Calculated properties

According to ωB97M-V//r2SCAN+rVV10, the reaction AlCl3* + TMEDA(g) → AlCl3(TMEDA)* (TMEDA = tetramethylethylenediamine) at a top Al atom (originally bonded to 3 O) on clean surface of amorphous Al₂O₃ (1.11 nm² slab cell) (remark: not checked against measurements; a state may be metastable; one patch of a glass that a learned potential made) has a ΔE of ligand uptake of -1.24 eV.
At the RPBE//r2SCAN+rVV10 level, the reaction Hf(acnac)2* + Hacnac(g) → Hf(acnac)3* + H* (on O) (acnac = 4-iminopent-2-en-2-olate) at a top Hf atom (originally bonded to 5 O) on clean surface of amorphous HfO₂ (1.19 nm² slab cell) (remark: not checked against measurements; a state may be metastable; crowded by its periodic images; one patch of a glass that a learned potential made) shows a ΔE of ligand uptake of -0.18 eV.
At the HSE06-D3(BJ)//r2SCAN+rVV10 level, the reaction Ni* + Cl* + HNMe2(g) → Ni(NMe2)* + HCl(g) at a top Ni atom (originally bonded to 5 Cl) on (101̄4) facet of NiCl₂ (1.44 nm² slab cell) (remark: not checked against measurements) shows a ΔE of ligand uptake of 0.73 eV.
According to r2SCAN+rVV10, the reaction Hf(OCH3)3* + F* + Si(CH3)3(OCH3)(g) → Hf(OCH3)4* + SiF(CH3)3(g) at a top Hf atom (originally bonded to already come out onto the surface, 6.3 Å from its site, and has 6 F) on fluorinated m-HfO₂(1̄11) with 18.3 F/nm² (rebuilt surface geometry, in-plane cell area 1.31 nm²) (remark: not checked against measurements; includes a rearrangement of the surface; the surface has many rebuilt forms, and lower ones may exist; the surface is metastable, as it has a lower form) has a ΔE of ligand uptake of -0.33 eV.
According to ωB97M-V//r2SCAN+rVV10, the reaction Al* + PMe3(g) → Al(PMe3)* at a top Al atom (originally bonded to 5 F) on (112̄0) face of alpha-AlF₃ (1.39 nm² slab cell) (remark: not checked against measurements) has a ΔE of ligand uptake of -1.70 eV.
According to ωB97M-V//r2SCAN+rVV10, the reaction Hf(Me2amd)* + F* + H(Me2amd)(g) → Hf(Me2amd)2* + HF(g) (Me2amd = N,N'-dimethylacetamidinate) at a top Hf atom (originally bonded to 6 F) on (100) facet of HfF₄ (1.52 nm² slab cell) (remark: not checked against measurements; a state may be metastable) has a ΔE of ligand uptake of 0.13 eV.
According to ωB97M-V//r2SCAN+rVV10, the reaction Ga(CH3)* + F* + CH4(g) → Ga(CH3)2* + HF(g) at a top Ga atom (originally bonded to 3 F and 2 O) on fluorinated β-Ga₂O₃ (010) surface with an F coverage of 11.6 nm⁻² (1.37 nm² slab cell) (remark: not checked against measurements; a state may be metastable; the surface is metastable, as it has a lower form) has a ΔE of ligand uptake of 2.21 eV.
At the ωB97M-V//r2SCAN+rVV10 level, the reaction Zr* + PMe3(g) → Zr(PMe3)* at a top Zr atom (originally bonded to 6 F) on β-ZrF₄(1̄11) surface (1.80 nm² slab cell) (remark: not checked against measurements; a state may be metastable) shows a ΔE of ligand uptake of -1.15 eV.
At the r2SCAN+rVV10 level, the reaction Ir(acac)2* + Hacac(g) → Ir(acac)3* + 0.5 H2(g) at the added Ir atom (originally bonded to 3 Ir) on Ir(111) with an adatom (1.59 nm² slab cell) (remark: not checked against measurements; a state may be metastable) shows a ΔE of ligand uptake of -1.28 eV.
According to HSE06-D3(BJ)//r2SCAN+rVV10, the reaction ScBr* + F* + HBr(g) → ScBr2* + HF(g) at a top Sc atom (originally bonded to 5 F) on five-coordinate site of ScF₃(100) (1.62 nm² slab cell) (remark: not checked against measurements; a state may be metastable) has a ΔE of ligand uptake of 0.01 eV.
According to RPBE//r2SCAN+rVV10, the reaction SnCl3* + F* + HCl(g) → SnCl4* + HF(g) at a top Sn atom (originally bonded to 5 O and 1 F) on surface-fluorinated rutile-type SnO₂(110) with an areal F density of 9.3 nm⁻² (1.29 nm² slab cell) (remark: not checked against measurements; a state may be metastable; sensitive to the slab's thickness; the last uptake includes an O atom's return to its site) has a ΔE of ligand uptake of 0.59 eV.
According to ωB97M-V//r2SCAN+rVV10, the reaction Al(CH3)2* + F* + CH4(g) → Al(CH3)3* + HF(g) at a top Al atom (originally bonded to 4 F and 2 O) on amorphous form of AlOF (rebuilt surface geometry, in-plane cell area 1.39 nm²) (remark: not checked against measurements; a state may be metastable; one site of one small amorphous model) has a ΔE of ligand uptake of 3.88 eV.